DFT results

When La4Au3O4Cl [Amm2] is calculated with r2SCAN, the mean Bader basin volume (La) is 19.4 Å³, the mean Bader basin volume (Au) is 29.7 Å³, the mean Bader basin volume (O) is 13.3 Å³ and the mean Bader basin volume (Cl) is 28.0 Å³.
We ran r2SCAN on Fe3CoPt4 [Pmma] and found that its mean Bader basin volume (Fe) is 9.9 Å³, its mean Bader basin volume (Co) is 10.3 Å³ and its mean Bader basin volume (Pt) is 17.6 Å³.
We ran r2SCAN on YMn₂Pd₈ intermetallic [C2/m, #12] and found that its net magnetic moment is 0.0 μB per atom.
When Ca₆Ga₅ intermetallic [Immm, #71] is calculated with r2SCAN, the volume is 26 Å³ per atom.
When Sr₂CdZnO₂Se₂ [P3m1, #156] is calculated with r2SCAN with spin–orbit coupling, the valence spin splitting is 0.00 meV, the conduction spin splitting is 0.00 meV and the conduction spin splitting coefficient α is 0.15 eV Å.
We ran r2SCAN on tantalum gallium germanide (Ta₅Ga₂Ge) [I4/mcm, #140] and found that its quadrupole coupling size (Ge) is 45.0 MHz and its highest NQR line (Ge) is 7.49 MHz.
When TlAs₃O₈ [P3̄, #147] is calculated with r2SCAN, the mean electron effective mass is 0.85 electron masses.
When SrNi₂Sn intermetallic [Pmma, #51] is calculated with r2SCAN, the plasma frequency is 3.43 eV, the rms Fermi velocity is 3.39 ×10⁵ m/s, the resistivity times mean free path is 15.6 ×10⁻¹⁶ Ω m², the lowest plasma frequency is 3.23 eV, the highest plasma frequency is 3.57 eV and the resistivity times mean free path along best axis is 13.8 ×10⁻¹⁶ Ω m².
When Ca2LaAl [P4mm] is calculated with r2SCAN, the states at the Fermi level is 0.51 per eV per atom.
When Pt₂FeAl intermetallic [Pmmm, #47] is calculated with r2SCAN, the sizes of spin moments (with spin-orbit coupling, Pt) is 0.18 μB and the sizes of spin moments (with spin-orbit coupling, Fe) is 3.28 μB.
We ran r2SCAN on palladium gold selenide (PdAuSe₄) [P2/m, #10] and found that its interband ε2 (3 eV) is 11 and its interband ε2 (5 eV) is 4.4.
When PdAu₃Ga₂ intermetallic [C2/m, #12] is calculated with r2SCAN, the absorption of a small sphere in water (400 to 700 nm) is 19 μm²/μm³ and the absorption of a small sphere in water (700 to 1350 nm) is 3.3 μm²/μm³.
When Zr3Pd3Zn2Al [Amm2] is calculated with r2SCAN, the field gradient Vzz (Zn) is -1.56 ×10²¹ V/m², the field gradient's asymmetry (Zn) is 0.86, the quadrupole coupling size (Zn) is 4.61 MHz, the highest NQR line (Zn) is 1.25 MHz, the field gradient Vzz (Al) is -0.60 ×10²¹ V/m² and the field gradient's asymmetry (Al) is 0.76.
When C₁₈H₃₀N₄O₈S₂ [P1̄, #2] is calculated with r2SCAN+rVV10, the formation energy is -0.4 eV per atom.
When barium ruthenium rhodium germanide (Ba₂RuRhGe₂) [P4̄m2, #115] is calculated with r2SCAN+rVV10, the elastic constant (C11) is 125 GPa, the elastic constant (C12) is 42.3 GPa, the elastic constant (C13) is 15.8 GPa, the elastic constant (C33) is 15.1 GPa, the elastic constant (C44) is 10.8 GPa and the elastic constant (C66) is 61.0 GPa.
We ran r2SCAN+U on Mg2Ti4O9 [P-3c1] and found that its formation energy is -3.2 eV per atom.
When rubidium magnesium manganese oxide (RbMg₄Mn₆O₁₅) [Im3̄m, #229] is calculated with r2SCAN+U, the permittivity at 633 nm (ε1) is 2.8 and the permittivity at 633 nm (ε2) is 0.80.
When potassium rhodium nitride (K₂RhN₂) [P3̄m1, #164] is calculated with r2SCAN, the mean Bader basin volume (K) is 23.1 Å³, the mean Bader basin volume (Rh) is 36.4 Å³ and the mean Bader basin volume (N) is 15.3 Å³.
We ran r2SCAN on NbNiPd6 [Fmmm] and found that its largest spin moment within a sphere is 0.36 μB.
We ran r2SCAN on Sc2TiNiCu2Al3 [Amm2] and found that its width of hyperbolic range is 0.01 eV and its mean interband ε2 from 800 to 2500 nm is 36.
We ran r2SCAN+U on CeGdCl3 [C2/m] and found that its electrons per atom (filled shells, Gd 4f) is 7.1, its band centre from the valence band top (filled shells, Gd 4f) is -6.32 eV, its electrons per atom (filled shells, Cl 3p) is 5.4 and its band centre from the valence band top (filled shells, Cl 3p) is -5.73 eV.
We ran r2SCAN on Sc₂CSe [P6₃/mmc, #194] and found that its bulk modulus is 123 GPa.
When lanthanum cobalt gold carbide (La₂CoAuC) [P4/mmm, #123] is calculated with r2SCAN, the colour CIELAB (L*) is 78, the colour CIELAB (a*) is -2, the colour CIELAB (b*) is 7 and the colour CIELAB (C*) is 8.
When sodium thallium scandium bromide (Na₂TlScBr₆) [R3, #146] is calculated with r2SCAN with spin–orbit coupling, the valence spin splitting is 29 meV, the conduction split off energy is 0.098 eV, the conduction spin splitting is 43 meV and the conduction spin splitting coefficient α is 0.26 eV Å.
When Sr₂Au₄ZnGa₃ intermetallic [P4̄m2, #115] is calculated with r2SCAN, the shear modulus is 19.8 GPa, the Young's modulus is 54.7 GPa, the Poisson ratio is 0.38, the density is 9.63 g/cm³, the hydrostatic bulk modulus is 77.4 GPa and the universal anisotropy index is 1.4.
We ran r2SCAN shifted to the HSE06 gap on barium lanthanum oxide (Ba₂La₂O₅) [Pnma, #62] and found that its refractive index at 589 nm (along a) is 1.95, its refractive index at 589 nm (along b) is 1.95 and its refractive index at 589 nm (along c) is 1.96.
When RbKS [Pnma] is calculated with r2SCAN+rVV10, the gap slope with pressure is 197 meV/GPa, the calculated gap slope with log volume is -4.19 eV, the calculated least direct gap slope with log volume is -4.19 eV and the hydrostatic bulk modulus is 21.3 GPa.
We ran r2SCAN+rVV10 on NaGaSeS [I2₁2₁2₁, #24] and found that its formation energy is -1.1 eV per atom.
When VCoIrZn intermetallic [F4̄3m, #216] is calculated with r2SCAN, the bulk modulus is 225 GPa.
When Na5GaGe2 [P21/m] is calculated with r2SCAN, the elastic constant (C46) is -1.0 GPa.
We ran r2SCAN+rVV10 on calcium tin phosphide (Ca₂SnP) [Cmcm, #63] and found that its volume is 28 Å³ per atom.
When potassium thallium bismuth iodide (KTl₂BiI₆) [R3, #146] is calculated with r2SCAN+rVV10, the formation energy is -0.8 eV per atom.